Computed values

We ran BLYP on Ti2NbVN4 (R3m) (remark: doubtful: it includes the strain energy of another functional's geometry) and found that its ΔHf is -1.47 eV/atom.
When cubic perovskite barium titanate (uniaxial strain ε = +1.5% along [111]) is calculated with DFT (LDA), the strain-induced change in total energy is 2.887 meV/atom and the applied uniaxial stress (σ > 0 for tension) is 4.960 GPa.
We ran rSCAN on HfTi3Si8 (Amm2) (remark: doubtful: it includes the strain energy of another functional's geometry) and found that its ΔHf is -0.55 eV/atom.
When GeSi₂O₆ (C2, monoclinic) ((001) in-plane biaxial strain of -1%) is calculated with PBE+D3(BJ) (remark: doubtful), the directional harmonic mean hole mass ⟨1/mh*⟩⁻¹ is 3.388 m₀.
When AuKS (Cmcm, orthorhombic) (uniaxial strain ε = -2.4% along [001]) is calculated with DFT-PBEsol, the me* is 0.42 m₀.
We ran DFT-PBEsol on AlSbP₂Br₂ (P2/m, monoclinic) and found that its cell volume per atom is 23.3 A^3/atom.
We ran DFT-PBEsol on rutile-type zirconia (P4₂/mnm, tetragonal) and found that its energy difference ΔE with respect to the P42/nmc phase is 49.77 meV/atom.
We ran MACE-MPA-0 (machine-learned potential) on Co₈Ta₃Ti (P3m1, trigonal) (uniaxial strain ε = -0.75% along [0001]) and found that its cell volume per atom is 12.6 A^3/atom.
We ran DFT (LDA) on a sheet of PbS (on the lattice of PbSe) and found that its E_vac − E_VBM is 4.94 eV.
We ran DFT-r2SCAN on HfTa3Se5O3 (Pmm2) (remark: doubtful: it includes the strain energy of another functional's geometry) and found that its ΔHf is -1.59 eV/atom.
We ran PBE+D3 on GaBaLiP₂ (I4̄m2, tetragonal) (uniaxial strain ε = +2% along [001]) and found that its me* is 0.33 m₀.
We ran DFT-PBE on ZnMgSiO₄ (C2/m, monoclinic) and found that its computed energy band gap is 3.12 eV.